With r2SCAN+rVV10, we obtain for As2Be (I4122) an elastic shear modulus of 46 GPa and an E of 111 GPa.
With AMSET without the carriers' screening of phonons (r2SCAN's bands fitted to HSE06's, with spin-orbit coupling), we obtain for MgZn2Se3 (Imm2) a ratio of POP to total scattering rate for electrons in the pristine crystal at T = 900 K of 96 %, a best-to-worst-axis S²σ ratio at 900 K from AMSET, at the electron concentration that maximizes the best-axis S²σ of 1.1, an n-type PF_max at 900 K (AMSET, best axis) of 4.9 μW/(cm K²), an electron conductivity σ_n at 900 K (10¹⁹ electrons/cm³, AMSET) of 84 S/cm and a μ_n from AMSET at 900 K and 10¹⁹ electrons/cm³ of 53 cm²/Vs.
Calculations on a (12-35)-oriented surface of Mo4Ru (R-3m) with r2SCAN yield a specific surface energy of 2.90 J m-2.
Calculations on the (310) surface of Mo4FeB3 (I4/mcm) with r2SCAN yield a specific surface energy of 3.35 J m-2.
With PBEsol, we obtain for Y2CH (R-3m) a cell volume per atom of 15.7 Å3/atom.
Calculations on As2Ca2MnO2Zn2 (I4/mmm) with phonons alone in PBEsol, with the spins held in order, at 300 K yield a phonon-limited electron MFP at 300 K of 2.6 nm and a resistivity due to electron-phonon scattering at 300 K of 158.03 μΩ-cm.
Calculations on Ga5RhTi6 (P4/mmm) with r2SCAN yield a cell volume per atom of 15.4 Å3/atom.
With r2SCAN, intrinsic part, bands filled at 300 K, we obtain for BaSn3 (P63/mmc) a σ_SH (r2SCAN, spin ∥ spin current) of 200 ħ/e S/cm and a spin-Hall conductivity (SHC) at the r²SCAN level of 12 ħ/e S/cm.
Calculations on Cu2GaInS4 (I-4) with r2SCAN yield a calculated density of 4.60 g/cm³, an energy relative to competing phases of 4 meV/atom and a crystal binding energy relative to isolated atoms of 3.77 eV/atom.
With PBEsol, we obtain for Y2SCl2 (R-3m) an Allen–Dynes logarithmic average frequency of 12.9 meV, a London penetration depth λ_L in the clean limit of 72 nm, a clean-limit coherence length of 374 nm, a spread of SC gap Δ(k) over the FS of 61 % and a product λ⟨ω²⟩ of EPC constant and mean square phonon frequency of 156 meV².
With r2SCAN, we obtain for Y3Sc2Al3O12 (yttrium scandium aluminum garnet) (Ia-3d) an elastic shear modulus of 92 GPa and an E of 234 GPa.
With r2SCAN, we obtain for LuMoO4 (I41/a) (window: 120 400) a highest zone-centre vibrational wavenumber excluding the longitudinal-optical (LO) shift of 811 cm^-1.
Calculations on LaO6RhTe (P-31c) with r2SCAN+rVV10 yield a net spin moment of 0.00 μB/atom.
With r2SCAN, we obtain for F12KPd4 (R-3) a calculated density of 4.65 g/cm³, an energy relative to competing phases of 45 meV/atom and a crystal binding energy relative to isolated atoms of 3.28 eV/atom.
Calculations on Cr4GaS8 (F-43m) with r2SCAN yield a TDDFT absorption depth at 30.4 nm of 104.2 nm, a TDDFT absorption depth at 58.4 nm of 11.7 nm, a reflectance at a wavelength of 30.4 nm from time-dependent density functional theory of 0.17 % and a reflectance at a wavelength of 58.4 nm from time-dependent density functional theory of 17.1 %.
With HSE06, we obtain for BiCa2O6Sc (P21/c) a HSE06 BTE lattice thermal conductivity κ_L in the best-conducting direction at 300 K of 4.55 W/m·K.
Calculations on Mg2ZnTe3 (Cc) with DD-r2SCANH with spin-orbit coupling yield a theoretical bandgap of 3.26 eV.
Calculations on zinc-blende gallium nitride with r2SCAN yield a lattice contribution to the thermal conductivity along a at 300 K (Boltzmann transport, r2SCAN functional) of 224.11 W/m·K, a κ_ph(300 K) parallel to b from the Peierls–Boltzmann equation at the r²SCAN level of 224.11 W/m·K, a r2SCAN BTE lattice thermal conductivity along c at 300 K of 224.11 W/m·K, a phonon mean free path at which the normalized cumulative κ_L reaches 0.5 (BTE with r2SCAN, T = 300 K) of 291.0 nm, a lattice contribution to the thermal conductivity at 300 K (directional average, single isotope per element, r2SCAN + BTE) of 323.23 W/m·K and a relative weight of four-phonon processes in the scattering of heat-conducting phonons at 300 K (r2SCAN Boltzmann transport) of 6.0 %. When GaN (P63mc) is measured, the thermal conductivity is 2 W/(cm K) (single crystal, 1e+18 carriers per cm³, in the basal plane, 298 K, n-type, laser flash). When GaN (wurtzite, P63mc) is measured, the thermal conductivity is 225 W/(m K) (along c, low defect density, natural isotopes).
Calculations on Co2Fe8Ga (C2/m) with r2SCAN yield a net spin moment of 2.27 μB/atom.
Calculations on Tb3CuO6 (P-1) with r2SCAN+U with the gap of HSE06, with independent particles yield a film extinction coefficient at 365 nm of 0.84 and a film n at 365 nm of 2.37.
Calculations on Tm3Al5O12 (Ia-3d) with HSE06+D3 (remark: 4f moments left out) yield a net spin moment of 0.00 μB/atom.
With r2SCAN, of the electrons alone, at long wavelengths, we obtain for Sr3Ge2Sb4 (P21/c) a linear birefringence of 0.288 and a n of 3.444.
Calculations on GeHgO6Te (P312) (temperature: 300) with HSE06 yield a c-axis κ_l at T = 300 K obtained by solving the BTE at the HSE06 level of 2.73 W/m·K.
With r2SCAN, we obtain for a (20-23)-oriented surface of GaSrZn (P63/mmc) a specific surface energy of 0.83 J m-2.
Calculations on monazite-type CaSeO4 (P21/c) with r2SCAN yield a bulk modulus of 70 GPa.
With first-order quasi-harmonic phonons in HSE06 (with r2SCAN's k-mesh correction), we obtain for PdSb2Sm (P4/nmm) a HSE06 volume at 300 K including vibrational effects of 24.32 Å3/atom and a proportion of the positive thermal expansion contribution cancelled by negative-Grüneisen phonons at 300 K in HSE06 of 0.00 %.
With r2SCAN+U, we obtain for Li2Mn3P9O28 (P-1) a cell volume per atom of 11.3 Å3/atom.
With r2SCAN, we obtain for Cu2ZnSnTeSe3 (Cm) a theoretical bandgap of 0.00 eV.
Calculations on Al2SiTe (I-42d) (temperature: 300) with Boltzmann equation in PBEsol yield a PBEsol-BTE ⟨κ_lat⟩ at 300 K of 13.50 W/m·K, a smallest eigenvalue of κ_lat (PBEsol, phonon BTE, T = 300 K) of 11.99 W/m·K, a ratio of κ_ph in the most conductive direction to that in the least conductive (300 K, Boltzmann equation, PBEsol) of 1.19, a mean relative phonon linewidth at 300 K (BTE, PBEsol) of 0.87 % and a coherence fraction κ_C/κ_L at 300 K (PBEsol, BTE) of 0.81 %.
With r2SCAN, from the Fermi surface, we obtain for HfGaGe (Cmcm) a mean intraband plasma frequency of 5.19 eV.
With spin-polarised G₀W₀@r2SCAN+U (with r2SCAN+U's spin-orbit coupling added), we obtain for Ni4O8Sr (R-3m) (start: r²SCAN+U) a lowest unoccupied d level relative to the conduction band minimum from G₀W₀ on top of r²SCAN+U including spin-orbit coupling of 0.00 eV.
Calculations on Ag2HgSe3SnTe (Cm) with HSE06 yield a theoretical bandgap of 0.28 eV.